MgAl2S2Se2 (I41md)
functional: HSE06@PBE
calculated widest band gap in the vicinity of the Fermi level: 2.618 eV
calculated HOMO-LUMO energy gap ΔEHL: 2.618 eV

α-zinc dichloride (110) surface, t_film = 8.3 Å
functional: AM05
calculated direct gap Eg,dir: 3.874 eV

Pt3PdSi2 (C222), neutral platinum-site vacancy (VPt) (site 2 of 3), 24-site supercell, all Δμ = 0 relative to the elemental phases
functional: DFT-LDA
remark: doubtful: it includes the strain energy of another functional's geometry
formation energy: 2.17 eV

TiGeSi (F222)
functional: GGA-PBEsol
density of states N(E) averaged over approximately EF ± 0.2 eV: 0.365 states/eV per atom

barium peroxide (BaO2) (Immm), neutral oxygen-site vacancy (VO), biaxially strained by -1.6% in the (100) plane, cell of 24 atoms
functional: GGA-PBEsol
average outward relaxation of the first-neighbor shell around the defect: -0.494 angstrom
largest atomic shift in the host crystal: 0.494 angstrom

Hf2Sn2S3TeSe4 (Pm)
functional: PBE+D3(BJ)
E_f: -0.84 eV atom⁻¹

FeNiB2 (Pmn21)
functional: DFT-LDA
density of states N(E) averaged over approximately EF ± 0.4 eV: 0.484 states/eV per atom

AuPTeI (Pmc21)
functional: rVV10
remark: doubtful: it includes the strain energy of another functional's geometry
E_f: -0.04 eV atom⁻¹

HfSiC2 (11-20) surface (P3m1), t_film = 4.9 Å
functional: PET-MAD-S 1.6+D3(BJ) (machine-learned potential)
specific surface energy: 2.14 J m⁻²

Ge2Sb2Se5 (P-3m1)
functional: r2SCAN+rVV10
E_f: -0.23 eV atom⁻¹

Ta3B2 (P4/mbm), neutral interstitial carbon atom (C(i)), cell size N_atoms = 30
functional: GGA-PBE
largest atomic shift in the host crystal: 0.291 angstrom

ordered Ta0.5Nb0.5P (Imm2), neutral tantalum-site vacancy (VTa), 36-site supercell, all Δμ = 0 relative to the elemental phases
functional: GGA-PBE
remark: doubtful
formation energy: 4.29 eV

ordered AgCl0.5Br0.5 (R-3m), neutral chlorine-site vacancy (VCl), -1.5% equibiaxial strain in (0001) ∥ cubic {111}, supercell size: 28 atoms, pure elemental reservoirs
functional: GGA-PBEsol
remark: doubtful: it includes the strain energy of another functional's geometry
formation energy: 3.21 eV

delafossite copper indium oxide
functional: revPBE+D3(BJ)
remark: doubtful: the gap is so narrow that the bands may be crossed or inverted
calculated direct gap Eg,dir: 0.698 eV

ScGaIn2O6 (R3)
functional: SevenNet-l3i5 (machine-learned potential)
volume: 12.1 A^3/atom

silicon dioxide (SiO2) (Pna21), (010) facet, t_film = 10.7 Å
functional: r²SCAN
E_vac − E_VBM: 8.27 eV
experimental value: SiO2 (amorphous): ionisation energy 9.4 eV